Simulation summary

With B3LYP-D4/C-PCM, we obtain for the first intermediate in the aqueous cleavage of the Si-N bond of Si(NH2)(OH)2-NHSiH3 (a cluster model of silicon nitride) by two HF (3 further explicit waters, etchant at 1 mol/L, its parts already together, associative path; at this point: adduct) a Si-N bond distance (bond to the leaving group) of 1.726 Å, a Si–F bond distance (new bond) of 1.739 Å and an angle subtended at the central atom by the added group and the leaving group of 90 deg. With B3LYP-D4/C-PCM, we obtain for the fifth intermediate in the aqueous cleavage of the Si-N bond of Si(NH2)3-NH2 (a cluster model of silicon nitride) by H3PO4 (4 further explicit waters, etchant at 1 mol/L, associative path; at this point: adduct) a Si-N bond distance (bond to the leaving group) of 1.939 Å. With B3LYP-D4/C-PCM, we obtain for the fourth transition state in the aqueous cleavage of the Si-N bond of SiF3-N(SiH3)2 (a cluster model of silicon nitride) by water (2 further explicit waters, in pure water, associative path; at this point: 2 H transfers) a Si-N bond distance (bond to the leaving group) of 1.816 Å and an imaginary frequency magnitude of 1006 cm^-1. With B3LYP-D4/C-PCM, we obtain for the third transition state in the aqueous cleavage of the Si-N bond of Si(OH)3-NHSiH3 (a cluster model of silicon nitride) by acid hydrolysis with H3O⁺ (4 further explicit waters, etchant at 1 mol/L, associative path; at this point: Si-N breaks) a Si-N bond distance (bond to the leaving group) of 2.377 Å and an imaginary frequency magnitude of 170 cm^-1.